Within RPBE on rescaled r2SCAN geometries, the Cl-S pair (Cl on Mo's site and S on Mo's site) in Mo in Im-3m (108-site supercell) (remark: not checked against measurements; the two sharing one site, which wasn't tried, may be lower; only an order of magnitude, with no vibrational entropy) is found to have a log10 of the equilibrium association constant K = [XY]/([X][Y]) in dilute solution at 100 °C (pair and free-solute concentrations per host atom) of 10.4 and a log10 of the equilibrium association constant K = [XY]/([X][Y]) in dilute solution at 400 °C (pair and free-solute concentrations per host atom) of 5.7. Within DFT-r2SCAN, the substitutional Zn-F pair (both on Cu sites) in Cu in Fm-3m (108-site supercell) (remark: not checked against measurements; only an order of magnitude, with no vibrational entropy) is found to have a log10 of the equilibrium association constant K = [XY]/([X][Y]) in dilute solution at 100 °C (pair and free-solute concentrations per host atom) of 1.7 and a log10 of the equilibrium association constant K = [XY]/([X][Y]) in dilute solution at 400 °C (pair and free-solute concentrations per host atom) of 1.2. The chlorine-fluorine complex with each atom occupying its own ruthenium vacancy in an off-centre position in Ru in P63/mmc (96-site supercell) was studied in DFT-r2SCAN (remark: not checked against measurements; may include binding to the vacancies beside the guests; the two sharing one site, which wasn't tried, may be lower; only an order of magnitude, with no vibrational entropy), where its log10 of the equilibrium association constant K = [XY]/([X][Y]) in dilute solution at 100 °C (pair and free-solute concentrations per host atom) equals 20.4 and its log10 of the equilibrium association constant K = [XY]/([X][Y]) in dilute solution at 400 °C (pair and free-solute concentrations per host atom) equals 11.6. Interstitial O paired with Ti substituting for Nb in Nb in Im-3m (108-site supercell) was studied in DFT-r2SCAN (remark: not checked against measurements; only an order of magnitude, with no vibrational entropy), where its log10 of the equilibrium association constant K = [XY]/([X][Y]) in dilute solution at 100 °C (pair and free-solute concentrations per host atom) equals 7.2 and its log10 of the equilibrium association constant K = [XY]/([X][Y]) in dilute solution at 400 °C (pair and free-solute concentrations per host atom) equals 4.1. The F-O pair (F off-centre on a vacant Ni site and O off-centre on a vacant Ni site) in NiAl in Pm-3m (CsCl type structure, 108-site supercell) was studied in PBEsol on rescaled r2SCAN geometries (remark: not checked against measurements; may include binding to the vacancies beside the guests; the two sharing one site, which wasn't tried, may be lower; the interaction reaches far, so further shells and periodic images may matter; only an order of magnitude, with no vibrational entropy), where its log10 of the equilibrium association constant K = [XY]/([X][Y]) in dilute solution at 100 °C (pair and free-solute concentrations per host atom) equals 13.5 and its log10 of the equilibrium association constant K = [XY]/([X][Y]) in dilute solution at 400 °C (pair and free-solute concentrations per host atom) equals 7.4.